## reaction IrO2Cl(g) → IrO2(g) + Cl(g)
CCSD(T)//ωB97X-D3(BJ) results
remark: not checked against measurements; some of this molecule's thresholds have a large triples correction
bond dissociation energy at 0 K: 3.43 eV

## CH2FCH=CH2 → CH2FCHCH + H (gas phase), parent molecule: 3-fluoropropene
PBE0-D3(BJ)//ωB97X-D3(BJ) results
remark: not checked against measurements
bond dissociation energy at 0 K: 4.61 eV

## reaction SbH2(SiH3)(g) → SbH(SiH3)(g) + H(g)
PBE0-D3(BJ)//ωB97X-D3(BJ) results
remark: not checked against measurements
bond dissociation energy at 0 K: 2.69 eV

## the gas-phase dissociation SiF4(NH3) → SiF4 + NH3
B2GP-PLYP-D3(BJ)//ωB97X-D3(BJ) results
remark: not checked against measurements
bond dissociation energy at 0 K: 0.27 eV

## gas-phase dissociation Mo(C4H6)(CO)3 → Mo(CO)3 + 1,3-C4H6, ligand: butadiene
B2GP-PLYP-D3(BJ)//ωB97X-D3(BJ) results
remark: not checked against measurements
bond dissociation energy at 0 K: 2.46 eV

## the gas-phase dissociation GeCl2(OMe2) → GeCl2 + Me2O
ωB97M-V//ωB97X-D3(BJ) results
remark: not checked against measurements
bond dissociation energy at 0 K: 0.68 eV

## the gas-phase dissociation TaHF4 → TaF4 + H
PBE0-D3(BJ)//ωB97X-D3(BJ) results
remark: not checked against measurements
bond dissociation energy at 0 K: 2.81 eV

## reaction InClBr(g) → InCl(g) + Br(g)
B2GP-PLYP-D3(BJ)//ωB97X-D3(BJ) results
remark: not checked against measurements
bond dissociation energy at 0 K: 1.33 eV

## reaction IrOF2(g) → IrF2(g) + O(g)
ωB97M-V//ωB97X-D3(BJ) results
remark: not checked against measurements; unsure, as CCSD(T) disagrees; includes a large, rough spin-orbit shift
bond dissociation energy at 0 K: 3.85 eV

## the gas-phase dissociation MoCl → Mo + Cl
B2GP-PLYP-D3(BJ)//ωB97X-D3(BJ) results
remark: not checked against measurements
bond dissociation energy at 0 K: 3.84 eV

## GaF3(C2H4)(g) dissociating to GaF3(g) and C2H4(g)
B2GP-PLYP-D3(BJ)//ωB97X-D3(BJ) results
remark: not checked against measurements
bond dissociation energy at 0 K: 0.71 eV

## gas-phase dissociation HfPhCl3 → HfCl3 + Ph
PBE0-D3(BJ)//ωB97X-D3(BJ) results
remark: not checked against measurements
bond dissociation energy at 0 K: 3.75 eV

## the gas-phase dissociation ZnMe(nBu) → ZnMe + nBu
PBE0-D3(BJ)//ωB97X-D3(BJ) results
remark: not checked against measurements
bond dissociation energy at 0 K: 2.79 eV

## gas-phase dissociation Nb(NtBu)Cl2 → NbCl2 + NtBu
r²SCAN-D4//ωB97X-D3(BJ) results
remark: not checked against measurements
bond dissociation energy at 0 K: 5.29 eV

## gas-phase dissociation P(NMe2)2 → P(NMe2) + NMe2
ωB97M-V//ωB97X-D3(BJ) results
remark: not checked against measurements
bond dissociation energy at 0 K: 2.72 eV

## gas-phase dissociation Zr(NMe2)2(OH)2 → Zr(NMe2)2(OH) + OH
PBE0-D3(BJ)//ωB97X-D3(BJ) results
remark: not checked against measurements
bond dissociation energy at 0 K: 5.23 eV

## the gas-phase dissociation MoOCl(NEt2) → MoCl(NEt2) + O
PBE0-D3(BJ)//ωB97X-D3(BJ) results
remark: not checked against measurements; a ground state's spin is unsure
bond dissociation energy at 0 K: 6.31 eV

## gas-phase dissociation InH2(NMe2) → InH2 + NMe2
r²SCAN-D4//ωB97X-D3(BJ) results
remark: not checked against measurements
bond dissociation energy at 0 K: 2.46 eV

## gas-phase dissociation Si(OH)(OMe)3 → Si(OMe)3 + OH
r²SCAN-D4//ωB97X-D3(BJ) results
remark: not checked against measurements
bond dissociation energy at 0 K: 5.62 eV

## reaction MoCl(CO)4(g) → Mo(CO)4(g) + Cl(g)
ωB97M-V//ωB97X-D3(BJ) results
remark: not checked against measurements
bond dissociation energy at 0 K: 3.27 eV

## the gas-phase dissociation Mo(NtBu)2H → Mo(NtBu)2 + H
ωB97M-V//ωB97X-D3(BJ) results
remark: not checked against measurements; a ground state's spin is unsure
bond dissociation energy at 0 K: 3.14 eV

## reaction RhH(CO)4(g) → Rh(CO)4(g) + H(g)
PBE0-D3(BJ)//ωB97X-D3(BJ) results
remark: not checked against measurements
bond dissociation energy at 0 K: 2.72 eV

## gas-phase dissociation SnMe3(OMe) → SnMe3 + OCH3
r²SCAN-D4//ωB97X-D3(BJ) results
remark: not checked against measurements
bond dissociation energy at 0 K: 3.26 eV

## gas-phase dissociation SeMe(iPr) → Se(iPr) + CH3
CCSD(T)//ωB97X-D3(BJ) results
remark: not checked against measurements
bond dissociation energy at 0 K: 2.64 eV